Simulation summary

biaxially strained GaAs(110) (+1.5% in plane, otherwise clean), reaction CH3* + H* → CH4(g) (recombinative desorption) at two bonded surface atoms (Ga-CH3 and As-H), 1.39 nm² surface cell | r2SCAN+rVV10 | TS distance between the C and H atoms that become bonded: 1.58 Å | R(Ga-C) in the transition-state geometry, bond broken: 2.13 Å | R(As-H) in the transition-state geometry, bond broken: 1.83 Å | lower bound on the imaginary mode frequency at the first-order saddle point: 1141 cm^-1